First-principles data

Within CHGNet 0.3.0 (machine-learned potential), B-Ta2O5 (#15) (biaxially strained by -2% in the (100) plane) is found to have a strain energy of 6.884 meV atom⁻¹ and an average in-plane stress (tensile positive) of -4.556 GPa.

SrAuSn2 (#63) was studied in r2SCAN meta-GGA, where its ΔHf equals -0.61 eV per atom.

Within PET-OMat-S (machine-learned potential), CrNiSn (F-43m) (remark: not the ground state) is found to have a ΔHf of 0.12 eV per atom.

Within DFT (PBEsol), BiSb3Te6 (C2/m) (C2/m order with 37% unlike pairs) is found to have a DOS within ~0.4 eV of EF of 0.593 states/eV per atom.